DFT results

CsS$_2$Sc (P6$_3$/mmc) (external pressure of 1.5 GPa) was studied in r²SCAN, where its calculated smallest direct gap equals 2.937 eV.
Within r²SCAN, Cd4MgS3Te2 (R3m) is found to have a calculated smallest direct gap of 0.452 eV.
Within PBE0+SOC, Cd$_3$S$_4$SeZn$_2$ (R3m) (under uniaxial strain of -1% in the [11$\bar{2}$0] direction) is found to have a calculated smallest direct gap of 2.243 eV, an energy relative to the unstrained cell of 0.461 meV/atom and a uniaxial stress, positive in tension of -0.618 GPa.
Within evGW0@r²SCAN, tetragonal O$_3$PbTi (P4mm) (-1% biaxial strain parallel to (110)) is found to have a calculated smallest direct gap of 4.080 eV.
Within LC-ωPBE, Br$_3$NaSn (Cmc2$_1$) (+0.5% biaxial strain parallel to (010)) is found to have a calculated smallest direct gap of 7.585 eV.
monoclinic BaCO3 (P21/m) was studied in r²SCAN, where its calculated smallest direct gap equals 5.142 eV.
Within MS2, GeSi3 (Pmmn) (+3% biaxial strain in the (001) plane, other dimensions held) is found to have a calculated smallest direct gap of 0.976 eV.
F$_6$GaLu (R$\bar{3}$) was studied in EV93, where its calculated smallest direct gap equals 6.586 eV.
CsKSSb$_2$Se$_3$ (P1) was studied in PBEsol, where its calculated smallest direct gap equals 1.534 eV.
Within HSE06, PtO (P42/mmc) is found to have a calculated smallest direct gap of 0.967 eV.
ordered ZnSe$_{0.5}$Te$_{0.5}$ (R3m) (+3% biaxial strain parallel to (0001)) was studied in r²SCAN0, where its calculated smallest direct gap equals 2.434 eV. As measured, unstrained ZnSe0.5Te0.5 (alloy, F-43m) has a band gap of 2.3 eV.
PbN3Cl (P21/m) was studied in HSE06, where its calculated smallest direct gap equals 3.770 eV.